Computed values

formula, space group, theory, result
Ag3HfSc3Te8, R-3m, r²SCAN+rVV10, stiffness matrix element C11 91.2 GPa; stiffness matrix element C12 30.3 GPa; stiffness matrix element C13 35.8 GPa; stiffness matrix element C33 70.7 GPa; stiffness matrix element C44 11.5 GPa; stiffness matrix element C14 -4.8 GPa
AlCaCu2, P63/mmc, r2SCAN, stiffness matrix element C11 165 GPa; stiffness matrix element C12 50.5 GPa; stiffness matrix element C13 16.9 GPa; stiffness matrix element C33 88.6 GPa; stiffness matrix element C44 17.0 GPa
Ba2PdRhSr6, Fm-3m, r2SCAN, stiffness matrix element C11 34.3 GPa; stiffness matrix element C12 10.9 GPa; stiffness matrix element C44 10.3 GPa
YPS4, P-1, r²SCAN+rVV10, stiffness matrix element C44 7.3 GPa; stiffness matrix element C55 11.5 GPa; stiffness matrix element C66 13.0 GPa; stiffness matrix element C14 2.5 GPa; stiffness matrix element C15 -4.7 GPa; stiffness matrix element C16 -11.7 GPa
Zr3Mo, Imm2, r2SCAN, stiffness matrix element C44 50.4 GPa; stiffness matrix element C55 36.7 GPa; stiffness matrix element C66 49.8 GPa
Pt3Y2, C2/m, r2SCAN, stiffness matrix element C11 163 GPa; stiffness matrix element C12 113 GPa; stiffness matrix element C13 83.4 GPa; stiffness matrix element C22 195 GPa; stiffness matrix element C23 118 GPa; stiffness matrix element C33 218 GPa
HfNiAl2, Cmcm, r2SCAN, stiffness matrix element C11 258 GPa; stiffness matrix element C12 56.8 GPa; stiffness matrix element C13 134 GPa; stiffness matrix element C22 285 GPa; stiffness matrix element C23 94.7 GPa; stiffness matrix element C33 195 GPa
C2H7MnO8P, P21/c, r²SCAN+U+rVV10, stiffness matrix element C44 24.9 GPa; stiffness matrix element C55 24.2 GPa; stiffness matrix element C66 17.6 GPa; stiffness matrix element C15 6.8 GPa; stiffness matrix element C25 9.6 GPa; stiffness matrix element C35 21.7 GPa
V5Se2S6, C2/m, r2SCAN, stiffness matrix element C11 105 GPa; stiffness matrix element C12 31.9 GPa; stiffness matrix element C13 40.7 GPa; stiffness matrix element C22 157 GPa; stiffness matrix element C23 42.8 GPa; stiffness matrix element C33 161 GPa
MgSbY, I4/mmm, r²SCAN+rVV10, stiffness matrix element C11 111 GPa; stiffness matrix element C12 59.0 GPa; stiffness matrix element C13 31.2 GPa; stiffness matrix element C33 140 GPa; stiffness matrix element C44 30.9 GPa; stiffness matrix element C66 70.2 GPa
Al5Co6Ga, Cmmm, r2SCAN, stiffness matrix element C44 152 GPa; stiffness matrix element C55 152 GPa; stiffness matrix element C66 92.6 GPa
NiPdS4, C2/c, r²SCAN+rVV10, stiffness matrix element C46 -1.7 GPa
AgCs2P, Cmcm, r²SCAN+rVV10, stiffness matrix element C11 47.7 GPa; stiffness matrix element C12 12.5 GPa; stiffness matrix element C13 9.4 GPa; stiffness matrix element C22 35.7 GPa; stiffness matrix element C23 20.4 GPa; stiffness matrix element C33 33.4 GPa
Y4SiTe2Se, P2/m, r²SCAN+rVV10, stiffness matrix element C46 21.5 GPa
Lu(CH3ON)2(HCO2)3, C2, r2SCAN, stiffness matrix element C46 0.9 GPa
SrLaAuSe2S, Cmcm, r²SCAN+rVV10, stiffness matrix element C44 16.1 GPa; stiffness matrix element C55 28.7 GPa; stiffness matrix element C66 33.7 GPa
CoCuNiSe4, Imma, r2SCAN, stiffness matrix element C44 35.9 GPa; stiffness matrix element C55 37.3 GPa; stiffness matrix element C66 33.7 GPa
Cs2Mg(SeO4)2·6H2O Tutton's salt, -, r2SCAN, stiffness matrix element C44 8.0 GPa; stiffness matrix element C55 12.3 GPa; stiffness matrix element C66 4.4 GPa; stiffness matrix element C15 -4.8 GPa; stiffness matrix element C25 1.2 GPa; stiffness matrix element C35 -3.3 GPa
N8NbTi7, Fm-3m, r2SCAN, stiffness matrix element C11 630 GPa; stiffness matrix element C12 136 GPa; stiffness matrix element C44 168 GPa
chalcopyrite MgSb2Sn, -, r²SCAN+rVV10, stiffness matrix element C11 57.7 GPa; stiffness matrix element C12 34.0 GPa; stiffness matrix element C13 34.6 GPa; stiffness matrix element C33 57.1 GPa; stiffness matrix element C44 25.0 GPa; stiffness matrix element C66 23.1 GPa
CuS4TiZr, Imma, r2SCAN, stiffness matrix element C11 140 GPa; stiffness matrix element C12 59.3 GPa; stiffness matrix element C13 68.3 GPa; stiffness matrix element C22 153 GPa; stiffness matrix element C23 70.8 GPa; stiffness matrix element C33 134 GPa
GaPdRhZr, I-4m2, r2SCAN, stiffness matrix element C11 204 GPa; stiffness matrix element C12 183 GPa; stiffness matrix element C13 145 GPa; stiffness matrix element C33 261 GPa; stiffness matrix element C44 62.8 GPa; stiffness matrix element C66 134 GPa
Ge4Ti3Zr2, P21/c, r2SCAN, stiffness matrix element C46 -4.5 GPa
Ni2O8Rh3, C2/m, r²SCAN+U, stiffness matrix element C46 -2.7 GPa